Simulation summary

At the HSE06 level, scandium aluminum nitride (Sc2AlN3) (Immm) shows an a of 3.066 angstrom, a lattice parameter b of 4.433 angstrom, a c-axis length of 9.186 angstrom, a density of 4.227 g/cc, an average nearest-neighbor distance ⟨dNN⟩ of 2.128 angstrom and a shortest Al nearest-neighbour distance of 2.094 angstrom.
At the r²SCAN level, indium aluminum nitride (InAl3N4) (P3m1) (ε_biax = +1.6% in the (0001) plane) shows an a of 3.254 angstrom, a c-axis length of 10.37 angstrom, a density of 4.396 g/cc, an average nearest-neighbor distance ⟨dNN⟩ of 1.915 angstrom, a shortest In nearest-neighbour distance of 2.076 angstrom and a first-shell In bond distance (max.) of 2.203 angstrom.
At the r²SCAN level, CuTlO2 (R-3m) shows an a of 3.477 angstrom, a c-axis length of 17.51 angstrom, a density of 8.152 g/cc and an average nearest-neighbor distance ⟨dNN⟩ of 1.928 angstrom.
According to rVV10, palladium selenide (PdSe2) (P21/c) (ε_biax = -2% in the (001) plane) has an a of 4.157 angstrom, a lattice parameter b of 5.807 angstrom, a c-axis length of 6.026 angstrom, a density of 6.464 g/cc, an average nearest-neighbor distance ⟨dNN⟩ of 2.479 angstrom and a shortest Pd nearest-neighbour distance of 2.507 angstrom. Measurements on unstrained PdSe2 (distorted pyrite-type orthorhombic, Pbca) find a density of 6.77 g/cm³.
At the r²SCAN level, scandium sulfide (ScS2) (C2/m) shows an a of 8.569 angstrom, a lattice parameter b of 3.969 angstrom, a c-axis length of 6.970 angstrom, a density of 3.069 g/cc, an average nearest-neighbor distance ⟨dNN⟩ of 2.396 angstrom and an average S nearest-neighbor distance of 2.310 angstrom.
At the PBEsol level, Sc2CuAg2 intermetallic (I4/mmm) shows an a of 3.390 angstrom, a c-axis length of 15.24 angstrom, a density of 7.002 g/cc, an average nearest-neighbor distance ⟨dNN⟩ of 2.833 angstrom and an average distance d_avg from Cu to the 8 nearest atoms of 2.835 angstrom.
At the r2SCAN+D3(BJ) level, Hf2ZrS4Te2 (P3m1) shows an a of 3.737 angstrom, a c-axis length of 18.67 angstrom, a density of 6.116 g/cc, an average nearest-neighbor distance ⟨dNN⟩ of 2.623 angstrom, a shortest S nearest-neighbour distance of 2.525 angstrom and a first-shell S bond distance (max.) of 2.567 angstrom.
According to r²SCAN, NaGaO2 (R-3m) has an a of 2.977 angstrom, a c-axis length of 15.95 angstrom, a density of 5.075 g/cc, an average nearest-neighbor distance ⟨dNN⟩ of 2.100 angstrom, a shortest Na nearest-neighbour distance of 2.351 angstrom and a first-shell Na bond distance (max.) of 2.351 angstrom. As measured, NaGaO2 (β-NaFeO2 type, Pna21) has a density of 3.91 g/cm³.
According to HSE06, Cd3Se3TeZn (Pm) (ε_biax = -0.8% in the (010) plane) has an a of 7.035 angstrom, a lattice parameter b of 4.383 angstrom, a c-axis length of 7.455 angstrom, a density of 5.542 g/cc, an average nearest-neighbor distance ⟨dNN⟩ of 2.582 angstrom and a shortest Cd nearest-neighbour distance of 2.651 angstrom.
At the PBEsol level, gallium vanadium oxide (GaVO4) (I-4) shows an a of 5.508 angstrom, a c-axis length of 8.072 angstrom, a density of 2.505 g/cc and an average nearest-neighbor distance ⟨dNN⟩ of 1.724 angstrom.
At the r²SCAN level, C2Ge5Si6Sn (R3m) shows an a of 3.764 angstrom, a c-axis length of 64.76 angstrom, a density of 4.229 g/cc and an average nearest-neighbor distance ⟨dNN⟩ of 2.202 angstrom.
At the HSE06+D3 level, indium aluminum sulfide (In3AlS6) (Cm) (P = 6 GPa) shows an a of 6.392 angstrom, a lattice parameter b of 3.689 angstrom, a c-axis length of 17.14 angstrom, a density of 4.668 g/cc, a shortest S nearest-neighbour distance of 2.153 angstrom and a relative change in volume ΔV/V0 of -11.96 %.
At the r2SCAN+rVV10 level, NiSe2 (P-3m1) shows an a of 3.544 angstrom, a c-axis length of 4.971 angstrom, a density of 6.652 g/cc and an average nearest-neighbor distance ⟨dNN⟩ of 2.383 angstrom. When NiSe2 (pyrite, Pa-3) is measured, the density is 6.72 g/cm³ (powder, 298 K, pycnometry).
At the HSE06 level, O5SrTeZn (C2/c) shows an a of 6.872 angstrom, a lattice parameter b of 9.398 angstrom, a c-axis length of 7.451 angstrom, a density of 5.469 g/cc, an average nearest-neighbor distance ⟨dNN⟩ of 1.990 angstrom and a lattice angle β of the conventional cell of 114.5 deg.
At the r2SCAN+rVV10 level, nickel bismuth telluride (NiBiTe) (P3m1) shows an a of 3.912 angstrom, a c-axis length of 5.337 angstrom, a density of 9.278 g/cc, an average nearest-neighbor distance ⟨dNN⟩ of 2.576 angstrom and an average distance d_avg from Bi to the 3 nearest atoms of 2.663 angstrom.
According to r²SCAN, C2N4TaZr5 (P-6m2) has an a of 3.178 angstrom, a c-axis length of 16.60 angstrom, a density of 8.201 g/cc and an average nearest-neighbor distance ⟨dNN⟩ of 2.267 angstrom.